Computed values

[r2SCAN+rVV10 with HSE06 band edges] hexagonal Co(10-10)/PbBrF(001) contact, coincidence cell 2 (remark: this method failed a lab check: a barrier's change between two metals on one substrate): electron injection barrier = 1.21 eV, hole injection barrier = 2.06 eV
[r2SCAN+rVV10 with HSE06 band edges] Ta(110)/Ge(100) contact, coincidence cell 3 (remark: this method failed a lab check: a barrier's change between two metals on one substrate): electron injection barrier = 0.579 eV, hole injection barrier = 0.0923 eV [experimental value: Ta on Ge: Schottky barrier for electrons = 0.552 eV (n-type, sputtered, no nitrogen)]